VCrB4 (Pmma), on the lattice of VWB4; AM05; magnetic moment 0.25 μB per atom
Ru2Ir9Co (P4/mmm), +1% biaxial strain in the (100) plane; GGA-PBEsol (remark: doubtful); magnetic moment 0.07 μB per atom
Fe2Mo (P63/mmc), -0.75% biaxial strain in the (11-20) plane; MS2; magnetic moment 0.67 μB per atom
MnS (P63mc); HSE12s (remark: not the ground state); magnetic moment 2.50 μB per atom
Sr2CrTaO6 (P4/mbm), spins ferromagnetic; B1WC; magnetic moment 0.30 μB per atom
UPt5Al2 (I4/mmm); GGA-PBEsol; magnetic moment 0.27 μB per atom
MnPtNiGa (F-43m), at 4 GPa; r²SCAN; magnetic moment 1.12 μB per atom
Mn2AlB2 MAB phase, -2.4% biaxial strain in the (100) plane; GGA-PBEsol; magnetic moment 0.10 μB per atom
C32H22CuN8O4S4 (P1); r2SCAN+D3(BJ); magnetic moment 0.01 μB per atom
Ti3Fe3CN5 (P3m1); HSE12s; magnetic moment 0.56 μB per atom
Ti4NbCo5 (P4/mmm), at 12 GPa; GGA-PBEsol (remark: doubtful); magnetic moment 0.16 μB per atom
Co2Pt4AuPd (P4mm); GGA-PBEsol; magnetic moment 0.65 μB per atom
CaCoPtSi2 (I-4m2); WC; magnetic moment 0.12 μB per atom
Fe3PO7 (R3m), on the lattice of Ni3PO7; HSE; magnetic moment 1.36 μB per atom
SmCoSi (P4/nmm); LDA; magnetic moment 1.98 μB per atom
Mn2CoNi (Cmmm); GGA-PBEsol; magnetic moment 0.63 μB per atom